## Si replacing Cu at the coincident-site interface formed by Al-terminated θ-CuAl2(001) and N-terminated WC-type TaN(0001), A = 1.08 nm² per solute, coincidence lattice of 3:15 surface meshes, azimuthal rotation 15°, TaN strained by 0.1% and -3.7%
r2SCAN meta-GGA results
remark: not checked against measurements; an idealized interface, with no sites tried inside the TaN
minimum segregation energy over all sites, relative to a substitutional site in bulk CuAl2 (negative if bound): -0.60 eV

## Ni substituting for Cu at the Σ5 (310)[001] symmetric tilt grain boundary in θ-CuAl2, Cu substitutional site, 2.0 Å off the boundary plane, 1 solute/0.91 nm²
r2SCAN meta-GGA results
remark: not checked against measurements
ΔE_seg from a substitutional site in bulk CuAl2 (negative = attractive): -0.05 eV

## Mg substituting for Cu at the coincidence interface of Al-terminated θ-CuAl2(001) with two sheets of graphene, one solute atom per 1.08 nm², matched at 3:20 surface cells, rotated by 15°, graphene strained by 3.5% and -0.4%
RPBE+D4 results
remark: not checked against measurements; an idealized interface, with no sites tried inside the graphene; its dispersion energy is unsure; its electronic state is unsure; the solute relaxes over 1 Å off that site
minimum segregation energy over all sites, relative to a substitutional site in bulk CuAl2 (negative if bound): -0.65 eV

## Ni substituted on the Cu sublattice at the Al-terminated θ-CuAl2(001) ‖ O-terminated α-quartz SiO2(0001) coincidence interface, on the most open Cu position, 1 solute per 1.08 nm², 3:5 surface-cell ratio, 15° in-plane rotation, SiO2 under 3.5% and -0.4% strain
r2SCAN meta-GGA results
remark: not checked against measurements; an idealized interface, with no sites tried inside the SiO2; the partner has distorted
ΔE_seg from a substitutional site in bulk CuAl2 (negative = attractive): 0.06 eV